Formula; Space group; Functional; Remark; Result
GdZnGa; P6_3/mmc, no. 194; r²SCAN; -; bulk modulus B 77 GPa
Bi2O3; Pbcn, no. 60; r²SCAN; -; "11 component of the elastic stiffness tensor in Voigt notation 91.3 GPa; 12 component of the elastic stiffness tensor in Voigt notation 17.9 GPa; 13 component of the elastic stiffness tensor in Voigt notation 38.5 GPa; 22 component of the elastic stiffness tensor in Voigt notation 26.8 GPa; 23 component of the elastic stiffness tensor in Voigt notation 7.0 GPa; 33 component of the elastic stiffness tensor in Voigt notation 112 GPa"
Ba5In2Bi6; Pbam, no. 55; r²SCAN+rVV10; -; DOS at the Fermi level 0.038 per eV per atom
HfTiCu2; Pmmn, no. 59; r²SCAN; -; "electric field gradient Vzz at Hf -3.84 ×10²¹ V/m²; Hf-site field-gradient asymmetry parameter 0.04; magnitude of the Hf quadrupole coupling constant 313 MHz; highest-frequency Hf NQR line 67.0 MHz; electric field gradient Vzz at Ti 0.38 ×10²¹ V/m²; Ti-site field-gradient asymmetry parameter 0.08"
C42H24N4; P-1; r²SCAN+rVV10 shifted to the HSE06 gap; -; "n(0) 2.39; ε∞ 5.69; long-wavelength birefringence 0.667; optical anisotropy Δn (589 nm) 0.634; energy at which direct absorption first reaches 1 per micrometre 0.87 eV; calculated optical absorption onset relative to Eg 0.02 eV"
TiTa2Nb2; C2/m, no. 12; r²SCAN; metallic, and in good metals electrons carry most of the heat; "B/G ratio 4.27; speed of longitudinal sound waves 4.49 km s⁻¹; shear wave velocity 1.90 km s⁻¹; average elastic wave velocity vm 2.15 km s⁻¹; ΘD 245 K; κL,min 0.68 W/m·K"
NiInPaS3; Cmcm, no. 63; r²SCAN; -; "number of 3d electrons per nickel atom in filled states 8.8; occupied Ni 3d band centre relative to the VBM -1.34 eV; number of 5s electrons per indium atom in filled states 1.9; occupied In 5s band centre relative to the VBM -3.46 eV; number of 5p electrons per indium atom in filled states 0.9; number of 6d electrons per protactinium atom in filled states 2.9"
Fe3ZnSb8; P2/m; r²SCAN; -; volume 21.9 Å3/atom
K2SnSi3O9; R3, no. 146; r²SCAN; -; "11 component of the elastic stiffness tensor in Voigt notation 113 GPa; 12 component of the elastic stiffness tensor in Voigt notation 25.6 GPa; 13 component of the elastic stiffness tensor in Voigt notation 19.3 GPa; 33 component of the elastic stiffness tensor in Voigt notation 93.4 GPa; 44 component of the elastic stiffness tensor in Voigt notation 45.8 GPa; 14 component of the elastic stiffness tensor in Voigt notation -6.2 GPa"
CrFe2Ir; I4/mmm, no. 139; r²SCAN; -; mean imaginary dielectric constant ε₂ due to interband transitions at wavelengths of 800 to 2500 nm 26
Li4NpTa3N8; R-3m, no. 166; r²SCAN; -; enthalpy of formation -1.19 eV per atom
C20H16Cl2N4O8Pt; P-1; r²SCAN+rVV10; -; volume 10.0 Å3/atom
GaTiTaO6; P42nm; HSE; -; "calculated minimum direct band gap 3.51 eV; calculated band-gap energy (incl. SOC) 3.51 eV; calculated min. direct gap (incl. SOC) 3.51 eV"
CsPbBr2Cl; Cmcm; r²SCAN+rVV10; -; "occupied Br 4p band centre relative to the VBM -1.51 eV; number of 3p electrons per chlorine atom in filled states 5.6; occupied Cl 3p band centre relative to the VBM -1.81 eV"
ScZr3; P6_3/mmc, no. 194; r²SCAN; -; "mean Bader basin volume V_Bader of Sc 13.6 Å^3; mean Bader basin volume V_Bader of Zr 26.8 Å^3"
CaPtV2O8; P-3m1, no. 164; r²SCAN; -; "mean Bader basin volume V_Bader of Ca 12.6 Å^3; mean Bader basin volume V_Bader of Pt 12.5 Å^3; mean Bader basin volume V_Bader of V 7.7 Å^3; mean Bader basin volume V_Bader of O 15.6 Å^3"
CsGdTeSe; P6_3mc, no. 186; r²SCAN+rVV10; -; "energy above the convex hull 13 meV/atom; cohesive energy Ec 4.39 eV per atom; theoretical density 5.76 g/cm^3; spin-orbit-corrected formation energy per atom -1.815 eV per atom"
NdPdSn; P-62m; r²SCAN; -; "number of 5p electrons per tin atom in filled states 2.8; centre of gravity of the occupied Sn 5p states with respect to the Fermi energy -2.70 eV"
MgFeGe2O6; C2/c, no. 15; r²SCAN+U; -; bulk modulus B 132 GPa
NaCoCl3; C2/c, no. 15; r²SCAN+U+rVV10; -; "energy above the convex hull 66 meV/atom; theoretical density 2.49 g/cm^3"
Ca2N2Br; C2/c, no. 15; r²SCAN; -; "interband contribution to ε2 at 0.5 eV 3.8; interband contribution to ε2 at 0.75 eV 2.3; interband contribution to ε2 at 1 eV 0.99; interband contribution to ε2 at 1.25 eV 0.56; interband contribution to ε2 at 1.5 eV 0.46; interband contribution to ε2 at 2 eV 0.00"
GeNb3(PO4)6; R3, no. 146; r²SCAN; -; "electric field gradient Vzz at Ge 0.15 ×10²¹ V/m²; Ge-site field-gradient asymmetry parameter 0.00; magnitude of the Ge quadrupole coupling constant 0.710 MHz; highest-frequency Ge NQR line 0.118 MHz"
Ca2Bi; P4/nmm, no. 129; r²SCAN+rVV10; -; "number of 6s electrons per bismuth atom in filled states 1.8; centre of gravity of the occupied Bi 6s states with respect to the Fermi energy -11.20 eV; number of 6p electrons per bismuth atom in filled states 4.9; centre of gravity of the occupied Bi 6p states with respect to the Fermi energy -2.70 eV"
In2VF6; P2_1/c, no. 14; r²SCAN+U; -; "B/G ratio 1.75; speed of longitudinal sound waves 2.92 km s⁻¹; shear wave velocity 1.66 km s⁻¹; average elastic wave velocity vm 1.85 km s⁻¹; ΘD 214 K; κL,min 0.52 W/m·K"
Ca2InRh3O8; R3m; r²SCAN; -; "electric field gradient Vzz at In 7.21 ×10²¹ V/m²; In-site field-gradient asymmetry parameter 0.00; magnitude of the In quadrupole coupling constant 135 MHz; highest-frequency In NQR line 22.4 MHz; electric field gradient Vzz at Rh 8.54 ×10²¹ V/m²; Rh-site field-gradient asymmetry parameter 0.32"
ZnCoF4; P2_1/c, no. 14; r²SCAN+U; -; 46 component of the elastic stiffness tensor in Voigt notation -22.8 GPa
K4Tl3ScO8; R-3m; r²SCAN; -; "mean Bader basin volume V_Bader of K 17.7 Å^3; mean Bader basin volume V_Bader of Tl 16.3 Å^3; mean Bader basin volume V_Bader of Sc 8.8 Å^3; mean Bader basin volume V_Bader of O 14.4 Å^3"
LiFePuO6; P4_2nm, no. 102; r²SCAN+U; -; "Fe magnetic moment 3.20 Bohr magnetons; Pu magnetic moment 1.33 Bohr magnetons"
SiSCl; P-1, no. 2; r²SCAN+rVV10; -; "me* at 4° from a 0.29 m_0; electron mass 5° off the c-axis 1.1 m_0; conduction-band effective mass 4° off the ac-plane normal 5.3 m_0"
NaRhBr4; C2/m, no. 12; r²SCAN+rVV10; -; enthalpy of formation -0.92 eV per atom
Ti6CoSe2; P-62m; r²SCAN; -; bulk modulus B 147 GPa
Y2AgF7; R-3m; r²SCAN; -; "effective mass of conduction electrons within the a–b plane 0.67 m_0; electron mass parallel to the c-axis 2.2 m_0"